At the r²SCAN + spin-orbit coupling level, Al2Se5 (C2/m) shows a 900 K intrinsic carrier concentration of 9.5e+15 cm^-3.
According to HSE06 + spin-orbit coupling, half-Heusler ZrPdSn has a 300 K intrinsic carrier concentration of 2.2e+14 cm^-3, a 600 K intrinsic carrier concentration of 2.9e+17 cm^-3 and a 900 K intrinsic carrier concentration of 4.2e+18 cm^-3.
At the HSE06 + spin-orbit coupling level, CaBiCuS$_{3}$ (P2$_{1}$/m, #11) shows a 600 K intrinsic carrier concentration of 1.7e+15 cm^-3 and a 900 K intrinsic carrier concentration of 1.5e+17 cm^-3.
According to r²SCAN + spin-orbit coupling, BaZnGe (P63/mmc) (remark: The undoped crystal's own electrons and holes change the coefficient by 10 μV/K or more up to 10²¹ per cm³ at 300 K, up to 10²¹ at 600 K and up to 10²¹ at 900 K, and the second set's often at heavier doping and lower temperature too. Those values, of which some even have their sign reversed, hang on the overlap, and on giving electrons and holes the same relaxation time. r2SCAN can close a real gap. HSE06 gives these bands no gap) has a 300 K intrinsic carrier concentration of 4.9e+20 cm^-3, a 600 K intrinsic carrier concentration of 5.3e+20 cm^-3 and a 900 K intrinsic carrier concentration of 6.1e+20 cm^-3.
At the HSE06 + spin-orbit coupling level, stannite-type Cu$_{2}$ZnGeTe$_{4}$ shows a 300 K intrinsic carrier concentration of 1.1e+17 cm^-3, a 600 K intrinsic carrier concentration of 2.6e+18 cm^-3 and a 900 K intrinsic carrier concentration of 1e+19 cm^-3.
According to HSE06 + spin-orbit coupling, BaZn$_{2}$P$_{2}$ (I4/mmm, #139) has a 300 K intrinsic carrier concentration of 2.4e+14 cm^-3, a 600 K intrinsic carrier concentration of 1.3e+17 cm^-3 and a 900 K intrinsic carrier concentration of 1.5e+18 cm^-3.
At the HSE06 + spin-orbit coupling level, NaCl-type yttrium bismuthide shows a 300 K intrinsic carrier concentration of 5.9e+20 cm^-3, a 600 K intrinsic carrier concentration of 6.1e+20 cm^-3 and a 900 K intrinsic carrier concentration of 6.3e+20 cm^-3.
At the HSE06 + spin-orbit coupling level, BaSrAuN (Cmcm, #63) shows a 300 K intrinsic carrier concentration of 9.9e+17 cm^-3, a 600 K intrinsic carrier concentration of 1.2e+19 cm^-3 and a 900 K intrinsic carrier concentration of 3.5e+19 cm^-3.
According to HSE06 + spin-orbit coupling, SnGeTe2 (Pnma) has a 300 K intrinsic carrier concentration of 2.7e+15 cm^-3, a 600 K intrinsic carrier concentration of 7e+17 cm^-3 and a 900 K intrinsic carrier concentration of 6e+18 cm^-3.
At the r²SCAN + spin-orbit coupling level, Mg$_{3}$WN$_{3}$ (Cmcm, #63) (remark: The undoped crystal's own electrons and holes change the coefficient by 10 μV/K or more up to 10²⁰ per cm³ at 300 K, up to 10²⁰ at 600 K and up to 10²¹ at 900 K, and the second set's often at heavier doping and lower temperature too. Those values, of which some even have their sign reversed, hang on the overlap, and on giving electrons and holes the same relaxation time. r2SCAN can close a real gap) shows a 300 K intrinsic carrier concentration of 1.4e+20 cm^-3, a 600 K intrinsic carrier concentration of 1.7e+20 cm^-3 and a 900 K intrinsic carrier concentration of 2.2e+20 cm^-3.
According to r²SCAN + spin-orbit coupling, ZnInAlSe$_{4}$ (I$\bar{4}$, #82) has a 900 K intrinsic carrier concentration of 5.3e+14 cm^-3.
According to HSE06 + spin-orbit coupling, Pt$_{5}$InAs (P4/mmm, #123) has a 300 K intrinsic carrier concentration of 1.2e+21 cm^-3, a 600 K intrinsic carrier concentration of 1.2e+21 cm^-3 and a 900 K intrinsic carrier concentration of 1.3e+21 cm^-3.
At the r²SCAN + spin-orbit coupling level, Pt$_{3}$In$_{2}$ (P6$_{3}$/mmc, #194) (remark: The undoped crystal's own electrons and holes change the coefficient by 10 μV/K or more up to 10²¹ per cm³ at 300 K, up to 10²¹ at 600 K and up to 10²¹ at 900 K, and the second set's often at heavier doping and lower temperature too. Those values, of which some even have their sign reversed, hang on the overlap, and on giving electrons and holes the same relaxation time) shows a 300 K intrinsic carrier concentration of 4.5e+20 cm^-3, a 600 K intrinsic carrier concentration of 5.5e+20 cm^-3 and a 900 K intrinsic carrier concentration of 7e+20 cm^-3.
At the r²SCAN + spin-orbit coupling level, B1 hafnium monocarbide (remark: The undoped crystal's own electrons and holes change the coefficient by 10 μV/K or more up to 10²¹ per cm³ at 300 K, up to 10²¹ at 600 K and up to 10²¹ at 900 K, and the second set's often at heavier doping and lower temperature too. Those values, of which some even have their sign reversed, hang on the overlap, and on giving electrons and holes the same relaxation time. r2SCAN can close a real gap. HSE06 gives these bands no gap) shows a 300 K intrinsic carrier concentration of 1.2e+21 cm^-3, a 600 K intrinsic carrier concentration of 1.3e+21 cm^-3 and a 900 K intrinsic carrier concentration of 1.3e+21 cm^-3.
At the r²SCAN + spin-orbit coupling level, ordered CuIn$_{0.5}$Al$_{0.5}$S$_{2}$ (I$\bar{4}$2m, #121) (remark: The undoped crystal's own electrons and holes change the coefficient by 10 μV/K or more up to 10¹⁸ per cm³ at 900 K, and the second set's often at heavier doping and lower temperature too. Those values hang on the gap, and on giving electrons and holes the same relaxation time. r2SCAN usually makes a gap too narrow. HSE06 gives these bands a gap of 1.75 eV) shows a 600 K intrinsic carrier concentration of 8.5e+15 cm^-3 and a 900 K intrinsic carrier concentration of 3.2e+17 cm^-3.
At the r²SCAN + spin-orbit coupling level, LaAgZnAs$_{2}$ (P3m1, #156) (remark: The undoped crystal's own electrons and holes change the coefficient by 10 μV/K or more up to 10¹⁸ per cm³ at 600 K and up to 10¹⁹ at 900 K, and the second set's often at heavier doping and lower temperature too. Those values hang on the gap, and on giving electrons and holes the same relaxation time. r2SCAN usually makes a gap too narrow. HSE06 gives these bands a gap of 0.71 eV) shows a 300 K intrinsic carrier concentration of 2.6e+14 cm^-3, a 600 K intrinsic carrier concentration of 1.8e+17 cm^-3 and a 900 K intrinsic carrier concentration of 2.8e+18 cm^-3.